Simulation summary

Compound, System, Theory, Remark, Thermodynamic threshold energy at 0 K [eV]
"dissociative electron ionisation of an isolated CuBr molecule (products: Cu, Br⁺, 2 e⁻)", -, B2GP-PLYP-D3(BJ)//ωB97X-D3(BJ), "not checked against measurements; includes a large, rough spin-orbit shift", 14.88
gas-phase dissociative ionization e⁻ + AlCl3(SMe2) → AlCl3 + Me2S⁺ + 2 e⁻, -, PBE0-D3(BJ)//ωB97X-D3(BJ), not checked against measurements, 9.78
gas-phase dissociative ionization e⁻ + Hf(NEtMe)3 → Hf(NEtMe)2 + NEtMe⁺ (rearranged) + 2 e⁻, -, r²SCAN-D4//ωB97X-D3(BJ), not checked against measurements, 9.44
gas-phase dissociative ionization e⁻ + BEt2 → BEt + C2H5⁺ + 2 e⁻, -, PBE0-D3(BJ)//ωB97X-D3(BJ), not checked against measurements, 11.47
gas-phase dissociative ionization e⁻ + NiF(acac) → Ni(acac)⁺ + F + 2 e⁻, acac: acetylacetonato, ωB97M-V//ωB97X-D3(BJ), not checked against measurements, 11.87
gas-phase electron-impact dissociative ionization e + B(SiH3)3 → B(SiH3)2⁺ + SiH3 + 2e, -, ωB97M-V//ωB97X-D3(BJ), not checked against measurements, 10.70
fragmentation of gaseous ZrCl3(NCO) into ZrCl3 and NCO⁻ upon electron capture, -, r²SCAN-D4//ωB97X-D3(BJ), not checked against measurements, 1.62
gas-phase electron-impact dissociative ionization e + Rh(CO)2(NO) → Rh(CO)2⁺ + NO + 2e, -, r²SCAN-D4//ωB97X-D3(BJ), not checked against measurements; a ground state's spin is unsure, 10.33